Calculated properties

## GaP, platinum on the gallium site (Pt_Ga), charge +1, spin 1, about Cs symmetry, nucleus: P with 1 Pt at 2.32 Å and 3 Ga at 2.37 to 2.41 Å, 2.32 Å from the atom with the most spin, mean of 2 alike
r²SCAN on HSE06 geometries results
remark: the ground state is unsure
atomic spin population (Voronoi partitioning): 0.205 electrons

## cubic CeO2 (space group Fm-3m, #225), mode I cleavage on (110), fluorite-type structure
r²SCAN results
remark: this method missed its lab check; may depend on the slab's thickness; leaves out plastic flow and lattice trapping
minimum Griffith mode-I fracture toughness over crack-front directions: 0.68 MPa m^0.5
mode I critical stress intensity factor from the Griffith criterion, maximized over crack-front directions: 0.73 MPa m^0.5

## tetragonal TiSrO3 (space group I4/mcm, #140), cadmium on the titanium site (Cd_Ti), charge -1, spin 1/2, about C1 symmetry, nucleus: O with 2 Ti at 1.89 to 2.06 Å and 2 Sr at 2.72 to 2.74 Å, 2.69 Å from the atom with the most spin
PBEsol on HSE06 geometries results
remark: this charge is never the stable one; some of the distortion may be the host's own; the sign means little, as η is near 1
¹⁷O CQ: 0.99 MHz

## bare W(110), reaction AlCl3 → AlCl2* + Cl* (dissociative adsorption), 1.13 nm² cell
rev-vdW-DF2//r²SCAN+rVV10 results
remark: r2SCAN+rVV10 missed its lab check on barriers
energy barrier measured from the adsorbed state: 0.01 eV
TS energy vs. separated reactants: -2.41 eV
reverse barrier height Eb,rev: 0.21 eV